Relaxed structures from a DFT study of the aqueous cleavage of the Ge-O bond of GeH2(GeH3)-OH (a cluster model of germanium) by F⁻; 3 further explicit waters

They can include metastable forms and fragments. Learned potentials proposed many of the starting structures.

The products' complex (1 F, 2 Ge, 12 H and 4 O atoms, charge -1, singlet), relaxed in B3LYP-D4 in a continuum of water:
19
pbc="F F F"
Ge -1.424 0.345 1.487
Ge -0.455 2.529 1.011
O 2.332 -0.181 0.049
F 0.787 2.247 -0.312
O -0.245 0.513 -2.412
O -0.487 -3.285 0.222
O 0.766 -1.705 -1.423
H -2.477 0.536 2.595
H -2.093 -0.204 0.218
H -0.324 -0.611 1.972
H -1.382 3.564 0.35
H 0.408 3.161 2.116
H 1.903 0.688 -0.027
H 0.136 -0.357 -2.062
H 1.757 -0.788 -0.522
H 0.081 1.18 -1.786
H -0.571 -2.759 1.03
H 0.008 -2.675 -0.429
H 1.28 -2.198 -2.078

An intermediate (1 F, 2 Ge, 12 H and 4 O atoms, charge -1, singlet), relaxed in B3LYP-D4 in a continuum of water:
19
pbc="F F F"
Ge -0.101 0.402 1.922
Ge -0.858 -1.267 0.324
O 0.745 -2.378 0.271
F -2.607 0.036 0.193
O -1.725 1.881 -1.383
O 1.048 1.579 -1.845
O 2.476 -0.579 -0.7
H -1.111 0.531 3.084
H 1.271 0.028 2.531
H 0.037 1.792 1.269
H -0.793 -1.04 -1.191
H -1.844 -2.343 0.818
H 1.007 -2.657 1.162
H -1.826 2.726 -0.92
H -2.101 1.196 -0.758
H 0.093 1.59 -1.613
H 1.439 0.796 -1.399
H 2.963 -0.993 -1.428
H 1.887 -1.303 -0.338

An intermediate (1 F, 2 Ge, 12 H and 4 O atoms, charge -1, singlet), relaxed in B3LYP-D4 in a continuum of water:
19
pbc="F F F"
Ge -1.071 0.674 1.558
Ge -2.1 -0.404 -0.364
O -0.284 -1.829 -0.434
F -3.635 0.72 -0.459
O 2.845 0.207 1.432
O 0.89 1.694 -1.998
O 1.788 -0.505 -0.866
H -2.127 1.481 2.344
H -0.462 -0.386 2.496
H 0.048 1.635 1.116
H -1.636 -0.099 -1.795
H -2.893 -1.703 -0.162
H -0.158 -2.281 0.414
H 2.151 0.749 1.836
H 2.454 -0.074 0.543
H -0.07 1.568 -2.026
H 1.241 0.842 -1.582
H 2.398 -0.995 -1.435
H 0.621 -1.294 -0.617
